DFT results

diamond-cubic Ge (space group Fd-3m) by GFN1-xTB (tight binding) -> density of states within about 0.4 eV of the Fermi level 0.060 states/eV per atom, shear modulus (Hill average) 33.24 GPa, Young's modulus (Hill average) 86.01 GPa, elastic constant C11 104.4 GPa, elastic constant C12 52.00 GPa, elastic constant C44 38.97 GPa; vs lab value: shear modulus = 52 GPa (300 K), Young's modulus = 130 GPa, C11 = 129.2 GPa (diamond, single crystal), C12 = 48.8 GPa (diamond structure, elastic wave velocity), C44 = 67.1 GPa (single crystal, 298 K)
Fe$_{2}$BiScO$_{6}$ (space group R3, #146), iron-site aluminum (AlFe) (3-fold site), substituted fraction x = 1/8 by PBEsol (remark: doubtful: it includes the strain energy of another functional's geometry) -> substitution energy -3.90 eV
Ti$_{2}$ZrN$_{3}$ (space group P$\bar{3}$m1, #164), neutral hydrogen interstitial defect (H$_\text{i}$), 24-atom simulation cell by LDA -> density of states within about 0.4 eV of the Fermi level 0.375 states/eV per atom
ordered PtSe$_{0.5}$Te$_{1.5}$(010) slab (space group Cm, #8), 6.0 Å thick by PBEsol -> work function 5.02 eV